Calculated properties

DFT-PBE gives Hf3NbO8 in P4/mmm a lowest zone-center optical phonon frequency (negative if imaginary) of -222.1 1/cm.
PBE+D3(BJ) gives CdBeSSe in P3m1 a lowest zone-center optical phonon frequency (negative if imaginary) of 68.16 1/cm.
DFT (LDA) predicts that Cu2ScGaO4 in P-3m1 has a lowest zone-center optical phonon frequency (negative if imaginary) of 54.13 1/cm.
PET-OMat-S (machine-learned potential) predicts that ScInYN3 in C2/m has a lowest zone-center optical phonon frequency (negative if imaginary) of 88.24 1/cm.
PET-OMat-S (machine-learned potential) gives ordered Sn0.5Ge0.5N in I-42d a lowest zone-center optical phonon frequency (negative if imaginary) of -177.8 1/cm.
SevenNet-0 (machine-learned potential) gives a freestanding sheet of Sb2Se2Te a lowest zone-center optical phonon frequency (negative if imaginary) of 35.69 1/cm.
DFT-PBE gives MgSnN2 in P3m1 (-3% biaxial strain in the (0001) plane, other dimensions held) a lowest zone-center optical phonon frequency (negative if imaginary) of 115.4 1/cm.
SevenNet-l3i5 (machine-learned potential) gives Ti2TaVC4 in C2/m a lowest zone-center optical phonon frequency (negative if imaginary) of 124.6 1/cm.
DFT-PBE predicts that hexagonal diamond Si in P6_3/mmc (+0.5% (10-10) biaxial strain) has a lowest zone-center optical phonon frequency (negative if imaginary) of 104.1 1/cm.
DFT (LDA) gives InAl2As2Sb in Imm2 a lowest zone-center optical phonon frequency (negative if imaginary) of 53.75 1/cm.
DFT-PBE predicts that LiMg6GaO8 in P4/mmm (ε_[110] = +1%, uniaxial) has a lowest zone-center optical phonon frequency (negative if imaginary) of 127.6 1/cm, a ⟨ε_∞⟩ of 3.445 and a mean long-wavelength refractive index of 1.856.
DFT-PBEsol predicts that ordered PbS0.5Se0.5 in R-3m (under 1.5 GPa) has a lowest zone-center optical phonon frequency (negative if imaginary) of 58.06 1/cm.